Calculated properties

- ordered AlP$_{0.4}$As$_{0.2}$Sb$_{0.4}$ in #160: PET-MAD-S 1.6 (machine-learned potential) formation energy per atom -0.5 eV per atom
- ordered Mg$_{0.5}$Cd$_{0.5}$S$_{0.75}$Se$_{0.25}$ in #166: r2SCAN (remark: doubtful: it includes the strain energy of another functional's geometry) formation energy per atom -1.2 eV per atom
- rhombohedral BiFeO3 in R3c, +1.8% shear strain between [0001] and [11-20]: HSE06 mean nearest-neighbour (NN) spacing 1.998 Å, smallest first-neighbour distance of bismuth 2.218 Å, first-shell Bi bond distance (max.) 2.598 Å
- TiVPtS$_{6}$ in #8, (010) plane strained biaxially by -2%: LDA maximum local spin moment 0.836 μ_B, E$_{strain}$ 5.421 meV per atom, half-trace of the in-plane stress tensor (compression negative) -2.687 GPa
- NbRu$_{2}$CoAl$_{2}$ in #51: AM05 electronic DOS in a window of about ±0.4 eV centered on the Fermi energy 0.391 states/eV per atom, maximum local spin moment 0.000 μ_B
- ordered In$_{0.6}$Al$_{0.4}$P$_{0.6}$Sb$_{0.4}$ in #44, ε_[100] = +0.5%, uniaxial: PBEsol effective mass of electrons 0.07 m_e
- Ca$_{8}$Pd in #225: HISS (remark: without LO-TO splitting) highest optical phonon frequency at Γ 194 cm^-1
- PbTi$_{4}$O$_{9}$ in #5: MACE-MPA-0 (machine-learned potential) lowest q = 0 optical phonon frequency ν$_{opt}$ (minus sign if imaginary) 15.93 cm^-1
- hexachlorobenzene (C$_{6}$Cl$_{6}$): HSE06+D3 atomic volume 21 Å^3/atom
- Ag$_{3}$Te$_{6}$BrCl$_{2}$ in #1: LDA (remark: doubtful: the average over energy may be far from the value at the Fermi level itself, and can even change the other way) electronic DOS in a window of about ±0.4 eV centered on the Fermi energy 0.250 states/eV per atom
- ordered Zr$_{0.5}$Ti$_{2.5}$S$_{4}$ in #65: BEEF-vdW calculated energy band gap 0.0 eV
- V$_{2}$Co$_{3}$NiSi$_{6}$ in #160: MACE-MPA-0 (machine-learned potential) c$_{44}$ 52.51 GPa, polycrystalline Poisson's ratio ν (Hill average) 0.334, polycrystalline longitudinal elastic wave velocity v$_{l}$ 6.664 km s⁻¹, transverse elastic wave velocity in the polycrystal 3.325 km s⁻¹, Debye temperature from elastic constants 467.5 K
- Zr$_{5}$MnSb$_{3}$ in #193, non-spin-polarized: PBEsol electronic DOS in a window of about ±0.4 eV centered on the Fermi energy 0.810 states/eV per atom, ΔE vs. FM start 19.90 meV per Mn atom
- CoIrAl$_{2}$ in #139: RPA@r2SCAN formation energy per atom -0.8 eV per atom
- Al2SeS, sheet, on the lattice of Ga2SeS: PBEsol ionization energy 6.0 eV
- wurtzite-stannite Cu$_{2}$HgGeS$_{4}$ in #31: WC calculated energy band gap 0.2 eV; vs measured: band gap = 1.6 eV (high-temperature orthorhombic)